Simulation summary

## polar orthorhombic (Pca21) Hf0.5Zr0.5O2, (011) film at -2% biaxial strain, one quasi-random Hf16Zr16O64 cell, uniform polarization reversal through the tetragonal structure
r²SCAN+rVV10 results
volume per cation site (at the transition state): 32.94 Å³
computed band gap (at the transition state): 4.8 eV